Compound  Symmetry  Method  Result
orthorhombic Fe3Co  Cmcm  DFT-r2SCAN  absorption of a small sphere in water (400 to 700 nm) 14 μm²/μm³; absorption of a small sphere in water (700 to 1350 nm) 5.7 μm²/μm³
monoclinic C8H20N2O9  C2/c  r2SCAN+rVV10 shifted to the HSE06 gap  refractive index at 589 nm (nearly perpendicular to the bc plane) 1.44; refractive index at 589 nm (along b) 1.53; refractive index at 589 nm (at 8° from c) 1.62
monoclinic AuRh(SO4)2  C2/m  DFT-r2SCAN  distance to the next valence band 0.26 eV
orthorhombic NaTlPtO4  Imma  DFT-r2SCAN  electron mass (along b) 0.59 m_e; electron mass (along c) 0.65 m_e; electron mass (along a) 0.70 m_e
monoclinic K3PuZr2Te6  C2/m  r2SCAN+rVV10  sizes of spin moments (with spin-orbit coupling, Pu) 4.96 μB; sizes of spin moments (with spin-orbit coupling, Zr) 0.50 μB
tetragonal Nb4Pt5Ge5  I-4  DFT-HSE06  calculated least direct gap 1.67 eV; calculated band gap with spin-orbit coupling 1.39 eV; calculated least direct gap with spin-orbit coupling 1.59 eV
V2O3F  C2  r2SCAN+U  mean Bader basin volume (V) 7.5 Å³; mean Bader basin volume (O) 12.1 Å³; mean Bader basin volume (F) 11.6 Å³
hexagonal CsAlPH  P6_3mc  DFT-r2SCAN  electron density of states mass 1.1 m_e; effective density of conduction states at 300 K 2.9e+19 per cm³; distance to the next conduction band 0.36 eV; hole mass 1.2 m_e; hole density of states mass 1.8 m_e; effective density of valence states at 300 K 6.1e+19 per cm³
tetragonal Ag2ZnO2  P4_32_12  DFT-r2SCAN  volume 14.1 Å³/atom
rhombohedral Na2Au3TlAs2  R-3m  DFT-r2SCAN  mean Bader basin volume (Na) 10.1 Å³; mean Bader basin volume (Au) 25.6 Å³; mean Bader basin volume (Tl) 32.1 Å³; mean Bader basin volume (As) 29.9 Å³
orthorhombic Rb3CuBr5  Ibam  r2SCAN+rVV10  mean electron effective mass 15.00 m_e
triclinic NaW6CCl18  P1  r2SCAN+U+rVV10  elastic constant (C24) -0.1 GPa; elastic constant (C25) -0.1 GPa; elastic constant (C26) 0.1 GPa; elastic constant (C34) -0.1 GPa; elastic constant (C35) 0.4 GPa; elastic constant (C36) 0.0 GPa